formula & case & theory & remark & result \\
\hline
low-density amorphous InGaZnO4 (5.53 g/cm³) & In atom (bonded to 6 O at 2.12 to 2.23 Å), quenched, defect-free, sample ID 5 & LAK on r2SCAN geometries & such values missed their lab check, which had only other elements; a learned potential made the glass & quadrupole coupling C_Q of ¹¹⁵In 139 MHz \\
In2O3 in the amorphous state & In atom (bonded to 6 O at 2.06 to 2.34 Å), quenched, defect-free, sample ID 3 & r2SCAN & such values missed their lab check, which had only other elements; a learned potential made the glass & quadrupole coupling C_Q of ¹¹⁵In 204 MHz; field-gradient asymmetry η 0.52 \\
amorphous multicomponent oxide with In, Ga and Zn cations in a mole ratio of 10:1:1 & In atom (bonded to 6 O; 3.26 Å from the defect) at interstitial H (charge -1; as H on metal; nearest metals Zn at 1.8 Å, In at 2.0 Å, In at 2.1 Å, Zn at 3.2 Å and In at 3.3 Å) & r2SCAN & such values missed their lab check, which had only other elements; a learned potential made the glass; usually not the lowest form at this charge & quadrupole coupling C_Q of ¹¹⁵In 152 MHz; field-gradient asymmetry η 0.54 \\
amorphous In-Ga-Zn oxide (In:Ga:Zn = 3:1:1) & In atom (bonded to 5 O; 3.53 Å from the defect) at interstitial H (charge +1; as a hydroxyl; nearest metals Ga at 2.5 Å, Zn at 2.6 Å, In at 2.7 Å, In at 2.9 Å and In at 3.1 Å) & HSE06 on r2SCAN geometries & such values missed their lab check, which had only other elements; a learned potential made the glass & quadrupole coupling C_Q of ¹¹⁵In -302 MHz \\